Calculated properties

With RPBE ΔSCF on r2SCAN+rVV10 geometries, we obtain for a surface Mo atom (bonded to 10 Mo, and to 2 C of the adsorbate; 0.2 Å above the adsorbate-free surface's top heavy atom) beside intact adsorbed benzotriazole on clean (110) surface of molybdenum (coverage 0.89 per nm²) (remark: its lab check passed, but had no case like this) a core-level Mo 3d5/2 binding energy (from the Fermi level, calibrated to one measured line) of 227.81 eV and a core-level Mo 3d5/2 binding-energy shift (relative to the substrate's own line) of -0.08 eV.

Calculations on a C atom (bonded to H, C and N; one of 2 alike) of intact adsorbed 1,3-dimethylimidazol-2-ylidene on H_fcc/Ru(0001) at θ_H = 1 (coverage 0.99 per nm²) with r2SCAN on r2SCAN+rVV10 geometries (remark: at best metastable, as a reacted form is lower; the hole is probably overscreened in this small cell; a charge-transfer final state, so the main line may lie higher) yield a Bader charge of C (with the core hole, counting its charge) of -0.84 e and an adsorbate's gain of Bader electrons with the core hole (which overstates the charge transfer) of 0.70.

Calculations on SiBr4 adsorbed on Si-terminated tetragonal WSi2(112) with rev-vdW-DF2 yield a longest Br-Si bond length within the adsorbate of 2.22 Å.

With ωB97M-V//r2SCAN+rVV10 with a CCSD(T) cluster correction, we obtain for the etch step (*Si)2SiCl2 + HCl(g) → (*Si)SiCl3 + *SiH (HCl breaking the Si-Si back bond; once the site has reacted with 1 HCl) on Si(111), with one Cl on each top Si atom (1.15 nm² cell) (remark: r2SCAN+rVV10 missed its lab check on barriers; includes the strain of a crowded layer) an activation barrier (from the adsorbed state) of 3.11 eV, a transition-state energy (relative to the separated reactants) of 2.95 eV, a reverse barrier of 2.85 eV and an overall barrier (largest rise from any state to a later one) of 3.11 eV.